Calculations on a tetragonal Ba4LaO5(100) slab (space group I4, No. 79) (4.3 Å thick layer) with HSE06 yield a calculated electronic band gap of 0.00 eV. With vdW-DF2, we obtain for the (010) surface of Mg2NiGa3 (space group Cmcm) (4.2 Å film) a calculated electronic band gap of 0.00 eV. With PBEsol, we obtain for a triclinic CuZn2P2O8(001) slab (space group P-1, No. 2) (6.1 Å thick layer) a calculated electronic band gap of 0.76 eV. With r2SCAN, we obtain for a tetragonal Cd4ZnTe5(100) slab (space group I-4, No. 82) (5.1 Å thick layer) a calculated electronic band gap of 1.91 eV. When Cd0.8Zn0.2Te (alloy, F-43m) is measured, the optical gap is 1.57 eV (300 K, transmission cut-on energy, optical transmission). Calculations on an inverse Heusler Fe2CoAl(110) slab (4.0 Å thick layer) with r2SCAN yield a calculated electronic band gap of 0.00 eV. With PBEsol, we obtain for a tetragonal LaPtPdGa2(100) slab (space group P4/nmm, No. 129) (6.5 Å thick layer) a calculated electronic band gap of 0.00 eV. With DSH, we obtain for tetragonal BaSrSO (space group I-4m2, No. 119) a calculated electronic band gap of 4.03 eV. With HSE06, we obtain for Pt3Cu4 (space group I4/mmm) a calculated electronic band gap of 0.00 eV.